Calculated properties

## ordered Ga0.5Al0.5As (Cm), (010)-oriented surface, 10.1 Å film
HSE06@PBE results
computed band gap: 1.36 eV

## Mo3CrN4 (P-3m1), (10-10)-oriented surface, 9.8 Å film
PET-OMat-S (machine-learned potential) results
surface energy: 1.66 J/m²